Simulation summary

DFT-r2SCAN run on Ga3PSb2 [P3m1], neutral Sb vacancy (site 3 of 4), 36-atom cell, from the pure elements (remark: doubtful: it includes the strain energy of another functional's geometry) finished: E_form = 2.93 eV
DFT-PBE run on tetragonal Bi2O2Se [I4/mmm], neutral Se vacancy defect, 25-atom cell, chemical potentials of the pure elements finished: E_form = 2.49 eV
DFT-PBEsol run on trigonal Al2AsSb [P3m1], neutral As vacancy defect (site 2 of 3), 48-atom cell, chemical potentials of the pure elements (remark: doubtful) finished: E_form = 3.24 eV
DFT (LDA) run on w-AlN, neutral Al vacancy defect, 36-atom supercell, N-rich conditions (remark: doubtful: it includes the strain energy of another functional's geometry) finished: E_form = 6.35 eV